| formula | space group | method | V/N [Å³ per atom] |
|---|---|---|---|
| Nb₃TaK₄N₈ | P4̄ | PBEsol | 18.1 |